Simulation summary

According to r²SCAN, from the optical spectrum, Ba2BiSb2 (Immm) has a Drude plasma energy ħω_p of 3.67 eV.
According to r²SCAN+U, Fe$_6$ZnO$_7$ (#148) has a formation energy of -1.46 eV atom⁻¹.